SiMe3Cl adsorbed on β-Si3N4(10-10) with 4.5 NH2 and 4.5 NH per nm², non-dissociative adsorption, θ = 0.76 nm⁻²; r²SCAN+rVV10; Q_Bader(adsorbate), net -0.01 e; E_vac(after adsorption) − E_vac(before adsorption) 0.18 eV
tetragonal ordered In0.5Al0.5P (P-4m2, tetragonal), As substituting for Al; DD-RSH-CAM; emission linewidth at room temperature for electron capture by the +1 charge state 0.26 eV
amorphous In-Ga mixed oxide with a molar In-to-Ga ratio of 2:1, O atom (bonded to 4 In at 2.13 to 2.23 Å), defect-free quenched configuration #7; HSE06 on r²SCAN geometries (remark: such values missed their lab check; a learned potential made the glass); NQCC C_Q for ¹⁷O -2.59 MHz
(10-10) face of AlN with one F adsorbed on each topmost Al site and one H on each topmost N site, etch step *Al + *NH2 + HBr(g) → *Al-Br + NH3(g) (HBr turning NH2 into NH3; once the site has reacted with 1 HBr), simulation box with 0.93 nm² in-plane area; r²SCAN+rVV10 (remark: includes the relief of any strain from the step before; the reference surface relaxed to a lower form); calculated thin-slab band gap including surface states after the reaction step and removal of any gaseous product 4.17 eV